Compound & System & Method & Index of refraction at λ = 633 nm (if hν is below the direct bandgap) & Birefringence Δn at 633 nm for a photon energy below the direct gap \\
\hline
rock-salt ZnS & gap: HSE06, wavelength: 633, thickness: 500 & r2SCAN with independent particles and HSE06's gap, at 633 nm & 2.97 & 0.000 \\